Crystal	Case	Theory	Remark	Mean reaction energy (from zero up to this coverage) [eV]	Mean reaction energy (from 7.8 per nm² up to this coverage) [eV]
germanium (100) surface, initially bare with p(2×2) buckled dimers, with 9.4 × 10¹⁴ F atoms/cm² adsorbed	reaction 1/2 F2(g) → F(surface), 1.28 nm² surface cell	rev-vdW-DF2//r2SCAN+rVV10	r2SCAN+rVV10 missed its lab check on metals; a rebuilt layer, which a real surface needn't reach	-3.37	-3.11